Simulation summary

Calculations on a gain peak (mostly the Sn-H stretch of SnH3 bonded to Si) in the infrared difference spectrum (after less before, reacting groups only, field normal to the surface, 20 cm-1 line width) of the step SnH4(g) → SnH3* + H* (at the two atoms of one dimer (bare Si and bare Si)) on clean Si(001)-2×1 (2.4 nm² cell) with r2SCAN+rVV10 (remark: not checked against measurements; this method's intensities are noisy on Si and Ge, and weak ones by twofold or more; the product may have lower forms) yield an increase in infrared intensity per cell (equivalent single line of the same height) of 62 km/mol.
With r2SCAN+rVV10, we obtain for Si at the coincidence interface of Ir(111) with two sheets of graphene (one solute per 0.83 nm² of interface, 13:16 surface-cell match, rotation angle 13.9°, graphene under -0.5% and -0.5% in-plane strain) (remark: not checked against measurements; an idealized interface, with no sites tried inside the graphene) an E_seg^FS, solute from a bulk substitutional site in Ir to the Ir fracture surface (negative = binding) of -1.02 eV.
Calculations on the reaction 6 Al3Ti(s) + Al(C2H5)3(g) → 6 TiC(s) + 19 Al(s) + 15/2 H2(g) with r2SCAN+rVV10//rev-vdW-DF2 (remark: this method missed its lab check, putting depositions too far uphill) yield a reaction energy without zero-point or thermal corrections of 0.39 eV, a reaction free energy ΔG(T = 200 °C, p_i = 1 bar for each gas) of -4.83 eV, a reaction free energy ΔG(T = 300 °C, p_i = 1 bar for each gas) of -5.59 eV and a reaction free energy ΔG(T = 400 °C, p_i = 1 bar for each gas) of -6.35 eV.
Calculations on the reaction O-H* + Hf(NMe2)4 → O-Hf(NMe2)3* + HNMe2 (Hf(NMe2)4 = tetrakis(dimethylamido)hafnium) at a full inhibitor layer of 1,2,4-triazole (bound by triazole + OH* → C2H2N3* + H2O; 3.4 per nm²) on amorphous SiO2 with 4.1 OH/nm² (slab cell with a surface area of 1.45 nm²) with ωB97M-V//r2SCAN+rVV10 (remark: not checked against measurements; a higher saddle may lie on the way; an unconfirmed saddle; one patch of a glass that a learned potential made; the slab has a lower form) yield a TS energy relative to separated reactants of -0.36 eV and an E_TS − E_IS, with the adsorbed state as initial state (IS) of 0.84 eV.